{"compound": "otherwise H-covered Si(001)-2×1", "system": "band of the symmetric Ge-H stretch of GeH3 bonded to Ge (2 modes per cell) at the reacting site after the step Ge2H6(g) → GeH3* + GeH3* (at the two atoms of one dimer (bare Ge and bare Ge)), 2.4 nm² cell", "method": "DFT-PBEsol", "remark": "the product may have lower forms", "mean internuclear distance r of the bonds taking part in the stretch [angstrom]": 1.536}
{"compound": "wurtzite AlN with Zn on 8.33% of the cation sites and Ti on 8.33% of the cation sites", "system": "(0001) film at -1% biaxial strain, one quasi-random Al40Zn4Ti4N48 cell, single domain", "method": "DFT-PBEsol", "remark": "not checked against measurements", "C11 [GPa]": 362, "C12 [GPa]": 153, "C13 [GPa]": 118, "C33 [GPa]": 332, "C44 [GPa]": 95}
{"compound": "clean (0001) surface of ruthenium in comparison with amorphous SiO2 bearing 4.1 OH per square nanometer", "system": "initial uptake of bis(ethylcyclopentadienyl)ruthenium after the inhibitor acetic acid (100 Pa; a full layer wherever it stays), gas-phase precursor at a pressure of 10 Pa", "method": "transition-state theory on r²SCAN+rVV10 (no better than guessing on published processes)", "remark": "this method missed its lab check on sticking probabilities; first steps on ideal surfaces, not a film's selectivity; one patch of a glass that a learned potential made; the slab has a lower form; this approach missed its lab check on selectivity; uptake on Ru(0001) is rough", "lg of the substrate-to-substrate uptake rate ratio, Ru(0001) divided by SiO2, T = 150 °C": -6.6, "lg of the substrate-to-substrate uptake rate ratio, Ru(0001) divided by SiO2, T = 250 °C": -5.0}
{"compound": "reaction iPr-amd* + HI* → HiPr-amd* + I* on Co(0001)", "system": "HiPr-amd: N,N'-diisopropylacetamidine, iPr-amd: N,N'-diisopropylacetamidinate", "method": "rev-vdW-DF2", "remark": "not checked against measurements", "energy change of the surface reaction, each species adsorbed on its own [eV]": -1.71}
{"compound": "addition channel of the gas-phase MoO2Br2 + NH3 reaction leading to Mo(NH2O)(OH)Br2", "method": "transition-state theory with Eckart tunneling on PBE0-D3(BJ)//ωB97X-D3(BJ)", "remark": "not checked against measurements; part of the path wasn't followed, so the barrier may be higher; needs a change of spin, so may be far slower; may be far slower at low pressure", "base-10 logarithm of the bimolecular rate constant in cm³ molecule⁻¹ s⁻¹ for the triplet path at 100 °C in the high-pressure limit": -51.2, "base-10 logarithm of the bimolecular rate constant in cm³ molecule⁻¹ s⁻¹ for the triplet path at 200 °C in the high-pressure limit": -43.3, "base-10 logarithm of the bimolecular rate constant in cm³ molecule⁻¹ s⁻¹ for the triplet path at 300 °C in the high-pressure limit": -38.0, "base-10 logarithm of the bimolecular rate constant in cm³ molecule⁻¹ s⁻¹ for the triplet path at 400 °C in the high-pressure limit": -34.4}
{"compound": "cubic SiC", "space_group": "F-43m", "system": "cleavage along the (111) plane, fracture surfaces ending in Si and C layers respectively, originally 1.89 Å apart", "method": "DFT (r2SCAN)", "areal density of broken bonds [per nm²]": 12.2, "elastic stiffness C′_33 (x′_3 along the plane normal) [GPa]": 578}
{"compound": "Ge(100)-(2×1), with one H on each dimer atom", "system": "etch step (*Ge)2(*GeH)GeF + HCl(g) → (*Ge)2GeClF + *GeH2 (HCl breaking the Ge-Ge dimer bond), 1.28 nm² cell", "method": "transition-state theory on HSE06-D3(BJ)//r²SCAN+rVV10 with a ωB97M-V cluster correction", "remark": "r2SCAN+rVV10 missed its lab check on barriers", "log10 of the reaction rate per free site in s⁻¹ from the gas phase at 1 Torr and 25 °C": -18.9, "log10 of the reaction rate per free site in s⁻¹ from the gas phase at 1 Torr and 250 °C": -9.3, "log10 of the reaction rate per free site in s⁻¹ from the gas phase at 1 Torr and 600 °C": -4.0, "log10(k/s⁻¹) for barrier crossing from the adsorbed state at 25 °C": -14.6, "log10(k/s⁻¹) for barrier crossing from the adsorbed state at 250 °C": -2.9, "log10(k/s⁻¹) for barrier crossing from the adsorbed state at 600 °C": 3.3}
{"compound": "neutral aqueous hydrolysis of Si(OH)3–OSi(OH)3 (a cluster mimicking SiO2) at the Si–O bond", "system": "pure water, 2 explicit water molecules added, via the associative pathway", "method": "ωB97M-V/SMD//B3LYP-D4", "remark": "this method missed its lab check", "ΔEel(separated reactants → product complex) [kJ/mol]": -42.0}
{"compound": "H2/Ru(0001) with 1.9 acac nm⁻² preadsorbed", "system": "1.59 nm² cell, acac: acetylacetonate", "method": "rev-vdW-DF2", "remark": "this method missed its lab check on clean surfaces; an adsorbed state may be short-lived", "adsorption energy ΔE_ads (exothermic negative) [eV]": -0.45}
{"compound": "decomposition of surface-bound CH3CH2CH2CH2 to surface-bound CH3CH2CHCH2 and hydrogen adatom on Ir(211)", "method": "harmonic transition-state theory on RPBE//rev-vdW-DF2", "decadic logarithm of the forward rate coefficient in s⁻¹ at 200 °C": 10.7, "decadic logarithm of the forward rate coefficient in s⁻¹ at 300 °C": 11.0, "decadic logarithm of the forward rate coefficient in s⁻¹ at 400 °C": 11.3, "common logarithm of the rate constant of the back reaction in s⁻¹ per site, at 300 °C and unit coverages": 5.1}
{"compound": "bare Cu(111) surface", "system": "reaction Hf(NMe2)4 → C8H23HfN4* + H* (by C-H scission; Hf(NMe2)4 = tetrakis(dimethylamido)hafnium) at a full inhibitor layer of hexanethiol (bound by HexSH → C6H13S* + ½ H2; 6.1 per nm²), 10 Pa gas pressure, 1.48 nm² cell", "method": "transition-state theory on rev-vdW-DF2//r²SCAN+rVV10", "remark": "not checked against measurements; a surface atom is drawn up, over an unknown barrier; an inhibitor lifts off the surface, over an unknown barrier; from a constrained structure, not a true saddle; includes a rearrangement of the surface; the final products' energy is unknown; with estimated vibrations", "common logarithm of the net per-site reaction rate in s⁻¹ at 150 °C, competition from other reactions ignored": -45.8, "common logarithm of the net per-site reaction rate in s⁻¹ at 250 °C, competition from other reactions ignored": -38.1, "common logarithm of the net per-site reaction rate in s⁻¹ at 350 °C, competition from other reactions ignored": -32.8}
{"compound": "isolated neutral Na–Ar atom pair", "system": "lowest-lying electronic state obtained", "method": "scalar-relativistic r²SCAN", "highest occupied molecular orbital energy at a separation of 0.9 Å [eV]": -2.80, "highest occupied molecular orbital energy at a separation of 1 Å [eV]": -2.77, "highest occupied molecular orbital energy at a separation of 1.1 Å [eV]": -2.81, "highest occupied molecular orbital energy at a separation of 1.2 Å [eV]": -2.84, "highest occupied molecular orbital energy at a separation of 1.3 Å [eV]": -2.82, "highest occupied molecular orbital energy at a separation of 1.4 Å [eV]": -2.77}
{"compound": "clean C54-TiSi2(001)", "system": "surface Si atom (bonded to 3 Si and 4 Ti, and to Al of the adsorbate; 0.4 Å below the adsorbate-free surface's top heavy atom) beside intact adsorbed AlCl3, coverage 0.64 × 10¹⁴ cm⁻²", "method": "r²SCAN on r²SCAN+rVV10 geometries", "remark": "the thin slab distorts; the surface is metastable, as it has a lower form; at best metastable, as a reacted form is lower; a bond of the surface opens", "net Bader charge of the silicon atom in the ground state [e]": -0.94, "Bader atomic charge q(Si) in the core-hole final state, hole charge counted [e]": -1.73}
{"compound": "Al2O3", "system": "oxygen recoil atom, corundum-type, 190-atom simulation cell at 0 K, primary knock-on atom bonded to 4 Al, launched towards one of them ~3° off the bond, 3° off the vector to a bonded neighbour, 120° from [0001], aimed 0.1 Å off the centre of the Al atom 1.9 Å ahead", "method": "r²SCAN molecular dynamics", "peak displacement of the struck atom (42.8 eV recoil) [angstrom]": 1.12}
{"compound": "monoclinic (P21/c) HfO2 with Si on 6.25% of the cation sites", "system": "clamped to the polar phase's (001) plane at 0% biaxial strain, in its own lowest orientation, one quasi-random Hf30Si2O64 cell", "method": "HSE06 on r²SCAN+rVV10 geometries", "remark": "not checked against measurements", "energy above the polar Pca2_1 film [meV per formula unit]": -37.3}
{"compound": "a Ge dangling bond (backed by two Si and one Ge) near the interface of SiO2 on relaxed Si0.75Ge0.25(001)", "system": "0.9 Å into the Si0.75Ge0.25 from interface 1, total charge 0, reaction: Ge• + H2 → Ge-H + H", "method": "RPBE", "remark": "one path at one site in one model; the released atom ends up bonded, not free; an end point may not be fully relaxed; the same calculation in HSE06 missed its lab check", "initial-state energy relative to the isolated neutral dangling bond and gas-phase H2 [eV]": 0.21, "transition-state energy, ETS, with the bare neutral dangling bond and H2 in the gas phase as the energy zero [eV]": 1.47, "final-state energy relative to the isolated neutral dangling bond and gas-phase H2 [eV]": 1.06, "total-energy change from separated reactants to separated products [eV]": 1.51}
{"compound": "amorphous InGaZnO4 of low density (5.53 g/cm³)", "system": "O atom (bonded to 2 In and 1 Ga; 2.78 Å from the defect) at an O vacancy (charge +2; the missing O was bonded to 2 In and 2 Ga; nearest metals In at 2.3 Å, Ga at 2.5 Å, In at 2.6 Å, Ga at 3.0 Å and Ga at 3.3 Å)", "method": "DFT (r2SCAN)", "remark": "not checked against measurements; a learned potential made the glass; without the cell's charged background, about 0.2 eV higher per unit of positive charge; with the core hole its sign may differ", "initial-state O 1s core-level binding energy shift relative to the O average in the defect-free film [eV]": 0.51, "initial-state oxygen 1s core-electron binding energy minus that of the same atom without the defect [eV]": 0.58}
{"compound": "Si-Si oxidation step for Si in NH3/H2O2/H2O solution (cluster model: Si(OH)3-SiH3)", "system": "nonconcerted oxidation, 3 additional explicit H₂O, 1 M preformed etchant complex", "method": "ωB97M-V/SMD//B3LYP-D4", "remark": "this method missed its lab check", "Gibbs energy change ΔG for forming the prereaction complex from the separated reactants at 25 °C [kJ/mol]": 24.7, "ΔG_TS1 relative to the sum of the isolated reactants (Si–O bond making, T = 25 °C) [kJ/mol]": 47.0, "Gibbs free energy of the intermediate (adduct) relative to the separated reactants at 25 °C [kJ/mol]": 31.3, "Gibbs free energy of TS2 (Si–O formation, Si–Si and O–O cleavage, H transfer) relative to the separated reactants at 25 °C [kJ/mol]": 55.9, "Gibbs free energy change from the separated reactants to the product complex at 25 °C [kJ/mol]": -526.6}
{"compound": "CH3OH(a) → CH3(a) + OH(a) on the molybdenum (321) surface", "method": "RPBE//rev-vdW-DF2", "remark": "not checked against measurements", "energy change of the surface reaction, each species adsorbed on its own [eV]": -2.26}
{"compound": "gadolinium and niobium co-doped Hf0.5Zr0.5O2, monoclinic P21/c polymorph, 12.5% and 12.5% of cation sites respectively", "system": "zero pressure, one Hf12Zr12Gd4Nb4O64 SQS", "method": "HSE06 on r²SCAN+rVV10 geometries", "remark": "not checked against measurements; 4f levels left out", "calculated energy band gap (counting any defect levels) [eV]": 4.39}
{"compound": "hexagonal Cu2La", "space_group": "P6/mmm", "system": "cell and coordinates from the r²SCAN meta-GGA", "method": "DFT (r2SCAN)", "areal ballistic conductance for transport normal to the (0001) plane [×10¹⁵ S/m²]": 0.508, "areal ballistic conductance for transport normal to the (10-10) plane [×10¹⁵ S/m²]": 0.691, "areal ballistic conductance for transport normal to the (11-20) plane [×10¹⁵ S/m²]": 0.717, "areal ballistic conductance for transport normal to the (10-11) plane [×10¹⁵ S/m²]": 0.647}
{"compound": "a-In-Ga-O (cation ratio In:Ga = 2:1)", "system": "O atom (bonded to 1 In and 2 Ga; 2.64 Å from the defect) at an O vacancy holding two H (charge 0; as two H on metals; the missing O was bonded to 3 In and 1 Ga; nearest metals Ga at 1.9 Å, In at 2.2 Å, In at 2.3 Å, In at 2.5 Å and In at 3.4 Å)", "method": "DFT (r2SCAN)", "remark": "such values missed their lab check; a learned potential made the glass", "¹⁷O quadrupole coupling constant (C_Q) [MHz]": 6.39, "ηQ": 0.46}
{"compound": "monoclinic WO3", "space_group": "P21/c", "system": "sodium interstitial (Na_i)", "method": "DD-RSH-CAM", "nearest-neighbor Na-O distance (charge state +1) [angstrom]": 2.39, "nearest-neighbor Na-O distance (charge state 0) [angstrom]": 2.39}
{"compound": "P-site-doped InP (F-43m) with 3.1×10²⁰ C atoms per cm³ (1.56% of that sublattice)", "system": "periodic dopant array, charge state q = 0, cell fixed to the undoped r2SCAN+rVV10 lattice, no SOC", "method": "LAK on r²SCAN geometries", "remark": "not checked against measurements", "distance of EF below the VB edge [eV]": 0.102, "εc − εF [eV]": 1.639}
{"compound": "gas-phase dissociative electron attachment e⁻ + AlMe2(OSiH3) → AlMe2 + SiH3O⁻", "method": "PBE0-D3(BJ)//ωB97X-D3(BJ)", "remark": "not checked against measurements", "reaction threshold energy from thermochemistry at 0 K [eV]": 2.58}
{"compound": "freestanding HfO2 membrane with (100) faces and 6 cation layers, derived from the centrosymmetric Pbcn polymorph", "system": "orientation referred to a 4.9 Å × 5.7 Å × 5.2 Å cell, in-plane strain εxx = εyy = +1.5%, uncovered faces", "method": "PBEsol on r²SCAN+rVV10 geometries", "remark": "not checked against measurements", "specific surface energy (mean of both faces, relative to the equally strained crystal) [J/m²]": 1.79, "total energy referenced to the zero-strain bulk monoclinic phase (space group P21/c) [meV per cation]": 712.6, "E_rel of the parent bulk at equal strain (ref. unstrained bulk m-phase, P21/c) [meV per cation]": 141.7, "magnitude of the vacuum-level step across the film [eV]": 0.00}
{"compound": "product complex of the gas-phase silylation Nb((CH3)3CN)(N(CH3)2)3 + SiH4 → Nb((CH3)3CN)(N(CH3)2)2(SiH3) + HN(CH3)2", "system": "S = 0", "method": "ωB97X-D3(BJ)", "relative entropy at 298 K and 1 bar (vs. separated reactants) [J/(mol K)]": -143.1, "Hirshfeld group charge Q of the atoms originating from the first reactant [e]": 0.16}
{"compound": "LuB4", "space_group": "P4/mbm", "system": "r2SCAN structure", "method": "r²SCAN + Boltzmann transport with a constant mean free path", "remark": "not checked against measurements", "transverse orbital magnetoresistance ratio averaged over three axes for field times mean free path of 100 T nm [%]": 3.4, "transverse orbital magnetoresistance ratio averaged over three axes for field times mean free path of 1000 T nm [%]": 97, "ordinary (orbital) longitudinal magnetoresistance averaged over three axes at a field–mean-free-path product of 100 T nm [%]": 1.6, "ordinary (orbital) longitudinal magnetoresistance averaged over three axes at a field–mean-free-path product of 1000 T nm [%]": 26}
{"compound": "O vacancy occupied by a single H atom in amorphous In-Ga-Zn-O (In:Ga:Zn = 5:1:3)", "system": "site mean", "method": "HISS", "remark": "a learned potential made the glass; not checked against measurements; leaves out sites that trap nothing, so probably too deep for the whole film; some of its traps are shallow in r2SCAN, and may ionise in a larger cell", "E_CBM - E(+/-) [eV]": -0.68, "E_CBM − ε(+1/-1), with any energy-lowering hop made in each charge state [eV]": -0.90}
{"compound": "gas-phase bond fission of FSO3H yielding HOSFO + O", "system": "parent molecule: fluorosulfonic acid", "method": "r²SCAN-D4//ωB97X-D3(BJ)", "remark": "not checked against measurements", "energy required to break the bond at T = 0 K [eV]": 4.45}
{"compound": "bare Rh(111)", "system": "reaction SiH3* → SiH2* + H* (further dissociation; following SiH4 → SiH3* + H*; the grafted Si is bonded to three Rh of the surface), 0.99 nm² cell", "method": "r²SCAN+rVV10", "remark": "a ligand had already left the adsorbed group, unlike in the equation; r2SCAN+rVV10's magnetism here may be an artefact; the starting fragment isn't quite the equation's", "TS bond length of the Si–H bond that is cleaved [angstrom]": 2.24, "lower bound on the imaginary frequency of the transition state [cm-1]": 253}
{"compound": "(10-10)-plane 180° domain wall of wz-MgTe", "system": "IDB* zigzag inversion domain boundary, -3% biaxial strain perpendicular to the c axis", "method": "DFT (r2SCAN)", "remark": "not checked against measurements", "domain-wall energy [mJ/m²]": 83.6, "ΔE‡ for a one-step displacement of the whole domain wall, per wall area [mJ/m²]": 205.2, "difference in polarization between the domains on either side of the wall [μC/cm2]": 95.0}